selenious anhydride (SeO2) [Cmce] / DFT-r2SCAN / density ρ: 3.57 g/cm^3 / energy relative to competing phases: 23 meV per atom / cohesion energy: 3.42 eV/atom [experimental value: SeO2 (downeyite, P42/mbc): density = 4.161 g/cm³ (X-ray)]
Eu(HF2)F [P4/nmm] / DFT-r2SCAN / formation energy from the elements: -3.1 eV/atom
AgCrP2Se6 [Fdd2] / DFT-PBE / calculated Eg: 0.7 eV
Gd2SnBr2 [P-3m1] / r2SCAN+rVV10 / density ρ: 6.21 g/cm^3 / energy relative to competing phases: 45 meV per atom / cohesion energy: 4.50 eV/atom / electronic density of states at the Fermi level N(EF): 0.06 per eV per atom